Computed values

At the PBEsol level, a Va_Mo× center in hexagonal TaMoC2 [P-6m2] (36-atom cell, from the pure elements) shows a formation enthalpy of 6.16 eV.

According to PET-OMat-S+D3(BJ) (machine-learned potential), a Zr_Ti× center in trigonal Ti2ZrS6 [P-3m1] (36-atom cell, from the pure elements) has a formation enthalpy of -0.77 eV.

At the r2SCAN level, a neutral N vacancy (next to 3 Hf and 3 Ti) in HfZrTiN3 [P3m1] (24-atom cell, from the pure elements) (remark: doubtful: it includes the strain energy of another functional's geometry) shows a formation enthalpy of 3.53 eV.

According to PET-MAD-S 1.6 (machine-learned potential), a Va_Au× center (site 1 of 2) in triclinic Au2BiSbTe4 [P1] (32-atom cell, from the pure elements) has a formation enthalpy of 0.01 eV.

According to SevenNet-0 (machine-learned potential), a neutral W-on-Ti antisite in WTiC2 [R-3m] (28-atom cell, from the pure elements) (remark: doubtful) has a formation enthalpy of 1.91 eV.

At the MS2 level, a neutral P interstitial in Ga3Al3P5As [P1] (24-atom cell, from the pure elements) (remark: doubtful: it includes the strain energy of another functional's geometry) shows a formation enthalpy of 3.54 eV.

According to PBEsol, a Va_C× center in orthorhombic carborundum [Imm2] (under -3% of biaxial strain in the (110) plane, 32-atom cell, C-rich) has a formation enthalpy of 4.06 eV.

According to WC, a Va_O× center (next to 6 Mg) in trigonal Mg2ZnO3 [P-3m1] (24-atom cell, from the pure elements) (remark: doubtful: it includes the strain energy of another functional's geometry) has a formation enthalpy of 6.98 eV.

According to PW91, a W_Se× center in trigonal WMoSeTe3 [P3m1] (24-atom cell, from the pure elements) (remark: doubtful: it includes the strain energy of another functional's geometry) has a formation enthalpy of 5.21 eV.

At the r2SCAN level, a neutral Ni vacancy in CoNiSi4 [P4/mmm] (24-atom cell, from the pure elements) shows a formation enthalpy of 2.87 eV.

At the PBE level, a Sc_i× center in orthorhombic lead scandium tantalum oxide [Amm2] (30-atom cell, from the pure elements) (remark: doubtful) shows a formation enthalpy of 1.03 eV.

At the MS2 level, a Va_Al× center (next to 8 Al, 2 Nb and 2 W) in tetragonal NbWAl6 [P4/mmm] (32-atom cell, from the pure elements) (remark: doubtful: it includes the strain energy of another functional's geometry) shows a formation enthalpy of 1.35 eV.